{"compound": "Mn6AlGe", "space_group": "Pm-3", "method": "r²SCAN", "Mn 3d electron count per atom (filled states)": 5.7, "centroid of the occupied Mn 3d PDOS (EF = 0) [eV]": -2.83, "Al 3p electron count per atom (filled states)": 2.9, "centroid of the occupied Al 3p PDOS (EF = 0) [eV]": -3.11, "Ge 4s electron count per atom (filled states)": 1.5, "centroid of the occupied Ge 4s PDOS (EF = 0) [eV]": -9.51}
{"compound": "MgCu4Sb2", "space_group": "P42/mnm", "method": "r²SCAN", "Cu 3d electron count per atom (filled states)": 9.8, "centroid of the occupied Cu 3d PDOS (EF = 0) [eV]": -3.50, "Sb 5s electron count per atom (filled states)": 1.7, "centroid of the occupied Sb 5s PDOS (EF = 0) [eV]": -10.14, "Sb 5p electron count per atom (filled states)": 4.3, "centroid of the occupied Sb 5p PDOS (EF = 0) [eV]": -3.76}
{"compound": "Ba2Cu2PaS5", "space_group": "C2/m", "method": "r²SCAN", "Ba 5p electron count per atom (filled states)": 6.0, "occupied Ba 5p band center relative to the valence band maximum [eV]": -14.13, "Cu 3d electron count per atom (filled states)": 9.7, "occupied Cu 3d band center relative to the valence band maximum [eV]": -3.27, "Pa 6d electron count per atom (filled states)": 2.8, "Pa 5f electron count per atom (filled states)": 1.8}
{"compound": "La3Ir2PtZn3", "space_group": "P-62m", "method": "r²SCAN", "Pt 5d electron count per atom (filled states)": 9.2, "centroid of the occupied Pt 5d PDOS (EF = 0) [eV]": -3.33, "Zn 3d electron count per atom (filled states)": 10, "centroid of the occupied Zn 3d PDOS (EF = 0) [eV]": -7.26}
{"compound": "LiInThTe3", "space_group": "Cmcm", "method": "r²SCAN+rVV10", "Te 5s electron count per atom (filled states)": 1.7, "occupied Te 5s band center relative to the valence band maximum [eV]": -10.45, "Te 5p electron count per atom (filled states)": 4.5, "occupied Te 5p band center relative to the valence band maximum [eV]": -2.00}
{"compound": "Pd2RhTe6", "space_group": "C2/m", "method": "r²SCAN+rVV10", "Te 5p electron count per atom (filled states)": 4.1, "centroid of the occupied Te 5p PDOS (EF = 0) [eV]": -3.78}
{"compound": "C18H10Cl2N2O2", "space_group": "P-1", "method": "r²SCAN+rVV10", "N 2p electron count per atom (filled states)": 3.4, "occupied N 2p band center relative to the valence band maximum [eV]": -6.00, "Cl 3p electron count per atom (filled states)": 5.1, "occupied Cl 3p band center relative to the valence band maximum [eV]": -4.04}
{"compound": "BaNbF6", "space_group": "R-3m", "method": "r²SCAN", "Ba 5p electron count per atom (filled states)": 5.9, "occupied Ba 5p band center relative to the valence band maximum [eV]": -13.58, "Nb 4d electron count per atom (filled states)": 2.5, "occupied Nb 4d band center relative to the valence band maximum [eV]": -5.74, "F 2p electron count per atom (filled states)": 5.6, "occupied F 2p band center relative to the valence band maximum [eV]": -6.53}